We ran r²SCAN on the (001) surface of Y6MgIn5 (Cmmm) (ending in MgIn2 over 3 Y) and found that its work function is 3.70 eV.

When a (100) slab of antiperovskite RhFe3N (Pm-3m, #221) (terminated by FeRh over Fe2N) is calculated with r²SCAN, the work function is 4.49 eV.

When a (100) slab of ZnRu6Si5 (Immm, #71) (terminated by ZnRu6Si5 over ZnRu6Si5) is calculated with r²SCAN, the work function is 4.83 eV.

We ran r²SCAN on a (0001) slab of ytterbium diboride (YbB2) (P6/mmm, #191) (terminated by 2 B over Yb) and found that its work function is 5.66 eV.

We ran r²SCAN on a (001) slab of GaCu2F6 (Pnnm, #58) (terminated by Cu over 2 F) and found that its work function is 5.58 eV.

When a (001) slab of SnRh2LaGe (P4/nmm, #129) (terminated by a half-occupied layer of La over Ge) is calculated with r²SCAN, the work function is 2.51 eV.

We ran r²SCAN on a (100) slab of half-Heusler PdMgSb (terminated by MgSb over Pd) and found that its work function is 4.15 eV.

We ran r²SCAN on a (001) slab of RuNiHf2Sb2 (I-42d, #122) (terminated by Ru (out of NiRu) over Hf2Sb2) and found that its work function is 3.55 eV.

When a (001) slab of IrSiSe (P2_1/c, #14) (terminated by Se over Si) is calculated with r²SCAN, the work function is 4.70 eV.

We ran r²SCAN on a (111) slab of GaNiGe (F-43m, #216) (terminated by Ge over Ni) and found that its work function is 4.89 eV.

When a (0001) slab of Pt7CaBa2B2 (R-3m, #166) (terminated by Ba over 3 Pt) is calculated with r²SCAN, the work function is 1.47 eV.

We ran r²SCAN on a (111) slab of CsCl-type AuEr (terminated by Er over Au) and found that its work function is 2.63 eV.

We ran r²SCAN on a (011) slab of CuRh2Y2Si3 (Amm2, #38) (terminated by Y over Rh, Si and Cu) and found that its work function is 3.31 eV.

When a (001) slab of Al2Zn2Sm (I4/mmm, #139) (terminated by Sm over Zn) is calculated with r²SCAN, the work function is 2.77 eV.

When the (001) surface of Sc6Ru5Si (Cmmm) (ending in 3 Sc over 3 Ru) is calculated with r²SCAN, the work function is 2.92 eV.

We ran r²SCAN on a (101) slab of D022 vanadium trialuminide (terminated by Al over Al and V) and found that its work function is 3.74 eV.